| Compound | Symmetry | Case | Theory | Remark | Result | measured |
|---|---|---|---|---|---|---|
| OsSi₂ | Cmce, no. 64 | - | HSE06 hybrid DFT | doubtful: it includes the strain energy of another functional's geometry | E_f -0.58 eV atom⁻¹ | formation enthalpy -114.7 kJ/mol |
| LuPtAl | Pnma, no. 62 | Hf replacing Lu (Hf_Lu), sublattice concentration 1/8 | r2SCAN+SOC | - | N(E) within ~0.4 eV of EF 0.458 states/eV per atom | - |